First-principles data

Task: estimate the DFT (LDA) result for a parallel bilayer of MoSi2N4 midway between AbBcBbA BcCaCcB and AbBcBbA CaAbAaC stacking (at +2% biaxial strain, sites lettered from the bottom, anions in capitals) (remark: not checked against measurements).
Answer: energy relative to AbBcBbA BcCaCcB stacking 12.08 meV per unit cell and interlayer distance between facing atomic planes 3.090 Å

Q: What does r²SCAN+rVV10 give for a bilayer of WSiGeN4 (N-Si-N-W-N-Ge-N from the bottom) on WSi2N4 midway between AbBcBbA BcCaCcB and AbBcBbA CaAbAaC stacking (stacking order: bottom → top, anions: uppercase, in-plane lattices: strained to match) (remark: not checked against measurements)?
A: The energy relative to AbBcBbA BcCaCcB stacking is 13.57 meV per unit cell, the interlayer distance between facing atomic planes is 3.083 Å and the electrostatic potential of the top vacuum region relative to the bottom one is -555.1 mV.

Q: What does r²SCAN+rVV10 give for a bilayer of WSiGeN4 (N-Si-N-W-N-Ge-N from the bottom) in AbBcBbA CaAbAaC stacking (stacking notation starts at the bottom, capitals mark anions) (remark: not checked against measurements)?
A: The energy relative to AbBcBbA BcCaCcB stacking is -4.97 meV per unit cell, the electrostatic potential of the top vacuum region relative to the bottom one is -1149.3 mV and the electron transfer between the layers (positive when the upper layer gains electrons) is 2.94 ×10¹² cm⁻².